## Ti2CdSi (Pmmm)
GGA-PBEsol results
formation energy: -0.31 eV per atom

## Ni2AuSn (No. 225)
r²SCAN results
formation energy: -0.06 eV per atom